Relaxed structures from a DFT study of AlH3(N(CH3)3) adsorbed on Al/Rh-terminated RhAl(110) precovered with 5.9 Cl per nm²

They can include metastable forms and reference structures, such as a clean host or a free molecule. Learned potentials proposed many of the starting structures, and made any amorphous part.

A slab (Al33C3Cl6H12NRh32), relaxed in rev-vdW-DF2 with the first 32 atoms held:
87
Lattice="10.3569 0 0 -3.4523 9.7646 0 0 0 25" pbc="T T F"
Rh 0.863 1.221 6
Al 3.452 1.221 6
Rh 6.042 1.221 6
Al 8.631 1.221 6
Al 0 3.662 6
Rh 2.589 3.662 6
Al 5.178 3.662 6
Rh 7.768 3.662 6
Rh -0.863 6.103 6
Al 1.726 6.103 6
Rh 4.315 6.103 6
Al 6.905 6.103 6
Al -1.726 8.544 6
Rh 0.863 8.544 6
Al 3.452 8.544 6
Rh 6.042 8.544 6
Al 0 0 8.114
Rh 2.589 0 8.114
Al 5.178 0 8.114
Rh 7.768 0 8.114
Rh -0.863 2.441 8.114
Al 1.726 2.441 8.114
Rh 4.315 2.441 8.114
Al 6.905 2.441 8.114
Al -1.726 4.882 8.114
Rh 0.863 4.882 8.114
Al 3.452 4.882 8.114
Rh 6.042 4.882 8.114
Rh -2.589 7.324 8.114
Al 0 7.324 8.114
Rh 2.589 7.324 8.114
Al 5.179 7.324 8.114
Rh 0.86 1.221 10.196
Al 3.439 1.219 10.207
Rh 6.037 1.23 10.203
Al 8.65 1.225 10.239
Al 5.173 3.638 10.222
Al 0.004 3.67 10.227
Rh 2.591 3.67 10.215
Rh 7.754 3.669 10.224
Rh -0.884 6.114 10.195
Al 1.737 6.1 10.196
Rh 4.353 6.075 10.221
Al 6.902 6.095 10.227
Al -1.738 8.55 10.217
Rh 0.87 8.54 10.194
Rh 6.055 8.534 10.224
Al 3.46 8.555 10.232
Rh 2.508 0.013 12.177
Rh 7.831 0.022 12.228
Rh -0.767 2.427 12.222
Rh 4.327 2.361 12.209
Rh 0.877 4.938 12.178
Rh 2.54 7.327 12.181
Rh 6.065 4.815 12.336
Rh -2.571 7.283 12.318
Al -1.703 4.861 12.415
Al 3.516 4.857 12.419
Al -0.019 7.356 12.414
Al 5.098 7.412 12.388
Al 1.727 9.731 12.426
Al 1.729 2.45 12.482
Al 6.88 2.425 12.488
Al -3.446 9.749 12.844
H 5.841 4.611 13.98
H -2.328 7.314 13.985
H 5.155 7.303 14.212
Cl 2.633 5.858 14.34
Al 6.522 6.32 14.252
Cl 7.041 1.153 14.438
Cl 2.991 2.495 14.429
Cl -0.985 3.931 14.431
Cl 0.312 8.826 14.356
Cl 0.047 0.108 15.07
H 7.294 4.04 16.132
H -1.522 5.97 16.207
N 6.709 6.09 16.233
H 5.533 4.314 16.309
H -2.187 7.626 16.41
C 6.529 4.657 16.621
H 4.66 6.556 16.576
H 5.771 7.961 16.622
C -2.306 6.569 16.687
C 5.648 6.907 16.901
H 6.624 4.569 17.715
H -2.237 6.459 17.781
H 5.745 6.789 17.993

A slab (Al33C3Cl6H12NRh32), relaxed in rev-vdW-DF2 with the first 32 atoms held:
87
Lattice="10.3569 0 0 -3.4523 9.7646 0 0 0 25" pbc="T T F"
Rh 0.863 1.221 6
Al 3.452 1.221 6
Rh 6.042 1.221 6
Al 8.631 1.221 6
Al 0 3.662 6
Rh 2.589 3.662 6
Al 5.178 3.662 6
Rh 7.768 3.662 6
Rh -0.863 6.103 6
Al 1.726 6.103 6
Rh 4.315 6.103 6
Al 6.905 6.103 6
Al -1.726 8.544 6
Rh 0.863 8.544 6
Al 3.452 8.544 6
Rh 6.042 8.544 6
Al 0 0 8.114
Rh 2.589 0 8.114
Al 5.178 0 8.114
Rh 7.768 0 8.114
Rh -0.863 2.441 8.114
Al 1.726 2.441 8.114
Rh 4.315 2.441 8.114
Al 6.905 2.441 8.114
Al -1.726 4.882 8.114
Rh 0.863 4.882 8.114
Al 3.452 4.882 8.114
Rh 6.042 4.882 8.114
Rh -2.589 7.324 8.114
Al 0 7.324 8.114
Rh 2.589 7.324 8.114
Al 5.179 7.324 8.114
Rh 0.865 1.225 10.223
Al 3.454 1.219 10.229
Rh 6.046 1.22 10.204
Al 8.63 1.234 10.219
Al 5.171 3.645 10.21
Al -0.015 3.675 10.231
Rh 2.587 3.658 10.223
Rh 7.74 3.682 10.196
Rh -0.894 6.124 10.195
Al 1.715 6.102 10.213
Rh 4.323 6.093 10.21
Al 6.898 6.106 10.218
Rh 0.864 8.542 10.203
Al 3.447 8.548 10.247
Rh 6.051 8.54 10.209
Al -1.716 8.558 10.21
Rh 2.522 0.038 12.223
Rh 7.733 0.087 12.216
Rh 4.257 2.487 12.223
Rh 9.413 2.506 12.194
Rh 0.782 4.951 12.187
Rh 2.495 7.329 12.211
Rh 6.032 4.871 12.278
Rh -2.591 7.336 12.275
Al 3.465 4.874 12.439
Al 5.089 7.384 12.388
Al -3.447 9.758 12.448
Al 1.734 9.759 12.427
Al 1.736 2.436 12.493
Al 6.863 2.47 12.503
Al -0.046 7.359 12.497
Al 8.622 4.893 12.553
H 5.712 4.79 13.942
H -2.627 7.669 13.936
H 5.204 7.284 14.088
Cl 9.118 0.322 14.383
Cl 5.506 1.916 14.425
Cl 2.682 5.896 14.367
Al 6.64 6.285 14.353
Cl 0.024 8.807 14.424
Cl 0.882 2.975 14.48
Cl 8.55 4.963 14.977
H 5.11 8.364 16.135
H 4.144 6.865 16.182
N 6.245 6.575 16.365
H -2.858 8.284 16.493
H 5.215 4.728 16.57
C 5.01 7.381 16.607
H 6.961 4.65 16.947
H -2.042 6.734 16.86
C 6.055 5.257 17.041
C 7.39 7.307 16.984
H 4.878 7.5 17.695
H 5.829 5.427 18.105
H 7.186 7.458 18.056

A slab (Al33C3Cl6H12NRh32), relaxed in rev-vdW-DF2 with the first 32 atoms held:
87
Lattice="10.3569 0 0 -3.4523 9.7646 0 0 0 25" pbc="T T F"
Rh 0.863 1.221 6
Al 3.452 1.221 6
Rh 6.042 1.221 6
Al 8.631 1.221 6
Al 0 3.662 6
Rh 2.589 3.662 6
Al 5.178 3.662 6
Rh 7.768 3.662 6
Rh -0.863 6.103 6
Al 1.726 6.103 6
Rh 4.315 6.103 6
Al 6.905 6.103 6
Al -1.726 8.544 6
Rh 0.863 8.544 6
Al 3.452 8.544 6
Rh 6.042 8.544 6
Al 0 0 8.114
Rh 2.589 0 8.114
Al 5.178 0 8.114
Rh 7.768 0 8.114
Rh -0.863 2.441 8.114
Al 1.726 2.441 8.114
Rh 4.315 2.441 8.114
Al 6.905 2.441 8.114
Al -1.726 4.882 8.114
Rh 0.863 4.882 8.114
Al 3.452 4.882 8.114
Rh 6.042 4.882 8.114
Rh -2.589 7.324 8.114
Al 0 7.324 8.114
Rh 2.589 7.324 8.114
Al 5.179 7.324 8.114
Rh 0.853 1.222 10.203
Al 3.445 1.21 10.232
Rh 6.08 1.194 10.221
Al 8.652 1.233 10.222
Al -0.002 3.675 10.207
Rh 2.595 3.657 10.194
Al 5.185 3.653 10.196
Rh 7.761 3.657 10.215
Rh -0.865 6.106 10.196
Al 1.717 6.112 10.217
Rh 4.298 6.119 10.195
Al 6.898 6.097 10.227
Al -1.724 8.524 10.239
Rh 0.877 8.534 10.224
Al 3.459 8.549 10.227
Rh 6.03 8.555 10.224
Rh -0.784 2.457 12.209
Rh 4.295 2.487 12.181
Rh 5.994 4.851 12.178
Rh 0.824 4.955 12.178
Rh -2.544 7.238 12.222
Rh -0.863 9.698 12.228
Rh 7.839 0.001 12.336
Rh 2.634 7.32 12.318
Al 5.068 0.047 12.388
Al 6.95 2.39 12.419
Al 1.758 2.451 12.426
Al 3.415 4.89 12.413
Al 5.206 7.309 12.415
Al 0.007 0.029 12.488
Al 8.624 4.876 12.482
Al 0.017 7.323 12.843
H 7.958 0.279 13.98
H 2.69 7.081 13.985
H 5.189 0.029 14.212
Cl 5.71 2.888 14.34
Al 3.12 8.834 14.252
Cl 1.258 0.301 14.439
Cl 9 3.672 14.43
Cl 2.137 4.087 14.355
Cl 6.32 6.942 14.431
Cl -0.087 7.245 15.069
H 5.524 8.862 16.134
H 4.215 6.769 16.21
N 3.397 8.736 16.233
H 8.135 0.668 16.311
H 2.432 6.848 16.411
H 5.73 0.75 16.574
H 1.32 9.001 16.621
C 4.69 9.379 16.622
C 3.388 7.31 16.688
C 2.274 9.467 16.9
H 4.803 9.319 17.717
H 3.514 7.283 17.782
H 2.417 9.415 17.992

A slab (Al33C3Cl6H12NRh32), relaxed in rev-vdW-DF2 with the first 32 atoms held:
87
Lattice="10.3569 0 0 -3.4523 9.7646 0 0 0 25" pbc="T T F"
Rh 0.863 1.221 6
Al 3.452 1.221 6
Rh 6.042 1.221 6
Al 8.631 1.221 6
Al 0 3.662 6
Rh 2.589 3.662 6
Al 5.178 3.662 6
Rh 7.768 3.662 6
Rh -0.863 6.103 6
Al 1.726 6.103 6
Rh 4.315 6.103 6
Al 6.905 6.103 6
Al -1.726 8.544 6
Rh 0.863 8.544 6
Al 3.452 8.544 6
Rh 6.042 8.544 6
Al 0 0 8.114
Rh 2.589 0 8.114
Al 5.178 0 8.114
Rh 7.768 0 8.114
Rh -0.863 2.441 8.114
Al 1.726 2.441 8.114
Rh 4.315 2.441 8.114
Al 6.905 2.441 8.114
Al -1.726 4.882 8.114
Rh 0.863 4.882 8.114
Al 3.452 4.882 8.114
Rh 6.042 4.882 8.114
Rh -2.589 7.324 8.114
Al 0 7.324 8.114
Rh 2.589 7.324 8.114
Al 5.179 7.324 8.114
Rh 0.867 1.212 10.203
Al 3.466 1.223 10.206
Rh 6.045 1.22 10.195
Al 8.611 1.216 10.239
Al -0.007 3.651 10.232
Rh 2.583 3.666 10.194
Al 5.19 3.657 10.218
Rh 7.754 3.672 10.224
Rh -0.901 6.131 10.221
Al 1.716 6.106 10.195
Rh 4.336 6.093 10.195
Al 6.907 6.112 10.227
Rh 0.861 8.536 10.215
Al 3.449 8.536 10.227
Rh 6.056 8.537 10.224
Al -1.721 8.568 10.222
Rh 7.671 0.014 12.221
Rh 2.578 0.081 12.208
Rh 4.397 2.429 12.177
Rh 9.43 2.421 12.227
Rh 0.912 4.879 12.18
Rh 2.575 7.266 12.179
Rh 6.022 4.925 12.319
Rh -2.612 7.392 12.338
Al 1.725 2.476 12.428
Al -1.646 4.794 12.389
Al 3.471 4.851 12.415
Al -0.065 7.35 12.418
Al 5.154 7.346 12.416
Al 0.025 0.017 12.486
Al 1.723 9.756 12.481
Al 6.898 2.457 12.842
H 5.788 4.883 13.985
H -2.379 7.596 13.982
H -1.706 4.901 14.214
Al 7.287 5.889 14.252
Cl 0.825 6.352 14.338
Cl -0.137 1.29 14.435
Cl 3.137 3.379 14.358
Cl 4.438 8.278 14.431
Cl 0.463 9.715 14.429
Cl 6.859 2.33 15.068
H 6.489 8.155 16.14
N 7.093 6.11 16.234
H 4.965 6.211 16.198
H -2.105 7.895 16.326
H 5.645 4.56 16.398
H 8.046 4.246 16.622
H -1.212 5.661 16.583
C 7.257 7.543 16.63
C 5.753 5.616 16.679
C 8.159 5.301 16.904
H 7.156 7.625 17.724
H 5.678 5.722 17.773
H 8.056 5.415 17.995

A slab (Al33C3Cl6H12NRh32), relaxed in rev-vdW-DF2 with the first 32 atoms held:
87
Lattice="10.3569 0 0 -3.4523 9.7646 0 0 0 25" pbc="T T F"
Rh 0.863 1.221 6
Al 3.452 1.221 6
Rh 6.042 1.221 6
Al 8.631 1.221 6
Al 0 3.662 6
Rh 2.589 3.662 6
Al 5.178 3.662 6
Rh 7.768 3.662 6
Rh -0.863 6.103 6
Al 1.726 6.103 6
Rh 4.315 6.103 6
Al 6.905 6.103 6
Al -1.726 8.544 6
Rh 0.863 8.544 6
Al 3.452 8.544 6
Rh 6.042 8.544 6
Al 0 0 8.114
Rh 2.589 0 8.114
Al 5.178 0 8.114
Rh 7.768 0 8.114
Rh -0.863 2.441 8.114
Al 1.726 2.441 8.114
Rh 4.315 2.441 8.114
Al 6.905 2.441 8.114
Al -1.726 4.882 8.114
Rh 0.863 4.882 8.114
Al 3.452 4.882 8.114
Rh 6.042 4.882 8.114
Rh -2.589 7.324 8.114
Al 0 7.324 8.114
Rh 2.589 7.324 8.114
Al 5.179 7.324 8.114
Rh 0.862 1.227 10.221
Al 3.445 1.226 10.226
Rh 6.041 1.223 10.198
Al 8.63 1.227 10.203
Al 5.17 3.646 10.209
Rh 2.583 3.661 10.221
Rh 7.744 3.682 10.202
Rh -0.89 6.119 10.202
Al 1.72 6.101 10.203
Rh 4.33 6.093 10.207
Al 6.902 6.105 10.223
Rh 0.861 8.544 10.199
Al 3.446 8.549 10.238
Rh 6.057 8.534 10.208
Al -1.714 8.557 10.209
Al -0.011 3.669 10.262
Rh 2.519 0.053 12.208
Rh 7.728 0.082 12.194
Rh 4.243 2.49 12.208
Rh 9.401 2.455 12.207
Rh 0.818 4.964 12.207
Rh 2.498 7.332 12.195
Rh 6.036 4.874 12.283
Rh -2.581 7.332 12.286
Al 3.475 4.875 12.427
Al 5.084 7.39 12.388
Al -3.437 9.746 12.425
Al 1.731 9.761 12.443
Al 6.839 2.469 12.479
Al -0.046 7.376 12.479
Al -1.702 4.864 12.568
Al 1.684 2.471 12.658
H 5.711 4.785 13.944
H -2.602 7.665 13.95
H 5.214 7.302 14.082
Cl 9.154 0.534 14.328
Cl 2.561 5.847 14.333
Al 6.66 6.276 14.339
Cl 5.526 1.884 14.405
Cl 0.07 8.815 14.403
Cl 1.515 2.599 14.848
Cl 8.582 4.908 14.977
H 4.163 6.994 16.069
H 5.233 8.424 16.105
N 6.232 6.555 16.334
H 5.063 4.785 16.458
C 5.044 7.438 16.545
H -2.756 8.166 16.552
H 6.794 4.564 16.856
H -2.077 6.556 16.934
C 5.932 5.232 16.96
C 7.395 7.195 17.02
H 4.872 7.539 17.629
H 5.701 5.381 18.027
H 7.147 7.347 18.083

A slab (Al32Cl6Rh32), relaxed in rev-vdW-DF2 with the first 32 atoms held:
70
Lattice="10.3569 0 0 -3.4523 9.7646 0 0 0 25" pbc="T T F"
Rh 0.863 1.221 6
Al 3.452 1.221 6
Rh 6.042 1.221 6
Al 8.631 1.221 6
Al 0 3.662 6
Rh 2.589 3.662 6
Al 5.178 3.662 6
Rh 7.768 3.662 6
Rh -0.863 6.103 6
Al 1.726 6.103 6
Rh 4.315 6.103 6
Al 6.905 6.103 6
Al -1.726 8.544 6
Rh 0.863 8.544 6
Al 3.452 8.544 6
Rh 6.042 8.544 6
Al 0 0 8.114
Rh 2.589 0 8.114
Al 5.178 0 8.114
Rh 7.768 0 8.114
Rh -0.863 2.441 8.114
Al 1.726 2.441 8.114
Rh 4.315 2.441 8.114
Al 6.905 2.441 8.114
Al -1.726 4.882 8.114
Rh 0.863 4.882 8.114
Al 3.452 4.882 8.114
Rh 6.042 4.882 8.114
Rh -2.589 7.324 8.114
Al 0 7.324 8.114
Rh 2.589 7.324 8.114
Al 5.179 7.324 8.114
Rh 0.866 1.212 10.184
Al 3.458 1.224 10.204
Rh 6.041 1.237 10.205
Al 8.64 1.226 10.243
Rh 7.79 3.648 10.226
Al 0.004 3.663 10.217
Rh 2.584 3.665 10.208
Al 5.186 3.666 10.214
Rh -0.89 6.101 10.199
Al 1.724 6.097 10.223
Rh 4.326 6.096 10.212
Al 6.901 6.098 10.23
Al -1.734 8.536 10.214
Rh 0.877 8.532 10.208
Rh 6.039 8.547 10.217
Al 3.461 8.552 10.224
Rh 2.537 0.039 12.17
Rh -0.736 2.415 12.233
Rh 4.383 2.389 12.199
Rh 6.061 4.847 12.209
Rh 0.875 4.879 12.202
Rh -2.511 7.286 12.248
Rh 2.551 7.358 12.206
Rh 4.376 9.743 12.224
Al 1.772 2.439 12.448
Al 3.448 4.871 12.418
Al 0.019 7.326 12.429
Al 5.203 7.318 12.415
Al 6.905 2.433 12.513
Al 8.59 4.899 12.49
Al -3.45 9.758 12.535
Al 1.732 9.756 12.452
Cl 3.111 2.97 14.345
Cl 3.856 6.521 14.301
Cl 0.317 9.047 14.326
Cl 7.226 1.154 14.435
Cl -0.745 4.006 14.353
Cl 7.084 8.354 14.416
